{"compound": "Sr₃CaMg₈", "space_group": "R3m", "method": "DFT-r2SCAN", "formation enthalpy [eV/atom]": -0.11}
{"compound": "SnP3", "space_group": "R-3m", "method": "DFT-r2SCAN", "perceptual lightness L*": 70, "colour parameter a*": 1, "CIELAB b*": -5, "C*": 5}
{"compound": "Y₃Zn₂Ga₉", "space_group": "Immm", "method": "DFT-r2SCAN", "principal component of the electric field gradient at the zinc site [×10²¹ V/m²]": -1.52, "asymmetry parameter η of the Zn EFG tensor": 0.76, "Zn NQCC (absolute value) [MHz]": 4.50, "maximum zinc nuclear quadrupole resonance (NQR) frequency [MHz]": 1.24}
{"compound": "Na₅CuO₂S", "space_group": "P4/mmm", "method": "DFT-HSE06", "calculated VBM–CBM gap [eV]": 3.14}
{"compound": "Ba2(Se2O5)(SeO3)", "space_group": "P-1", "method": "DFT-r2SCAN", "⟨V_Bader⟩(Ba) [Å³]": 24.9, "⟨V_Bader⟩(Se) [Å³]": 17.6, "⟨V_Bader⟩(O) [Å³]": 17.2}
{"compound": "Ca₂PdAuN", "space_group": "P4/mmm", "method": "DFT-r2SCAN", "number of electrons in occupied 4d states per Pd atom": 9.0, "centroid of the occupied Pd 4d PDOS (E_F = 0) [eV]": -3.25, "number of electrons in occupied 5d states per Au atom": 9.9, "centroid of the occupied Au 5d PDOS (E_F = 0) [eV]": -4.62, "number of electrons in occupied 2p states per N atom": 4.5, "centroid of the occupied N 2p PDOS (E_F = 0) [eV]": -3.41}
{"compound": "Ba₃InP₃", "space_group": "Cmce", "method": "r²SCAN+rVV10", "principal component of the electric field gradient at the indium site [×10²¹ V/m²]": 4.46, "asymmetry parameter η of the In EFG tensor": 0.93, "In NQCC (absolute value) [MHz]": 83.2, "maximum indium nuclear quadrupole resonance (NQR) frequency [MHz]": 12.8}
{"compound": "YIrGa₃", "space_group": "P2₁/m", "method": "DFT-r2SCAN", "density of states at the Fermi level with spin-orbit coupling [per eV per atom]": 0.37}
{"compound": "BaLa₄S₅", "space_group": "C2/m", "method": "r²SCAN+rVV10", "remark": "metallic, and in good metals electrons carry most of the heat", "bulk/shear modulus ratio": 1.91, "longitudinal sound velocity v_L [km s⁻¹]": 4.94, "S-wave velocity V_S [km s⁻¹]": 2.74, "average sound speed v_avg [km s⁻¹]": 3.06, "θ_D [K]": 306, "glass limit of κ_lat [W/m-K]": 0.65}
{"compound": "RhPt₄Cu₅", "space_group": "P1̄", "method": "DFT-r2SCAN", "formation enthalpy [eV/atom]": -0.12}
{"compound": "NaTl₂HoI₆", "space_group": "R3", "method": "r²SCAN+rVV10 shifted to the HSE06 gap", "n(E ⊥ c) at 589 nm": 2.21, "refractive index n_c at 589 nm": 2.16}
{"compound": "Cu3(PO4)2", "space_group": "P-1", "method": "DFT-r2SCAN", "bulk/shear modulus ratio": 1.59, "longitudinal sound velocity v_L [km s⁻¹]": 5.62, "S-wave velocity V_S [km s⁻¹]": 3.29, "average sound speed v_avg [km s⁻¹]": 3.65, "θ_D [K]": 489, "glass limit of κ_lat [W/m-K]": 1.4}